Computed values

Zn₂TeSe in R3m was studied in AMSET without the carriers' screening of phonons (r²SCAN's bands fitted to HSE06's, with spin-orbit coupling), where its hole mobility at 900 K (AMSET) equals 21 cm²/(V s), its maximum p-type power factor at 900 K from AMSET equals 8.4 μW/(cm K²), its AMSET thermopower at 900 K for 10¹⁹ cm⁻³ hole doping equals 360 μV/K, its figure of merit zT at 900 K and optimal hole doping, using an assumed value of κl equals 0.50, its μh (AMSET, 900 K, second-best axis) equals 29 cm²/(V s) and its Fröhlich scattering rate for holes in the pristine material at 900 K equals 164.5 per ps.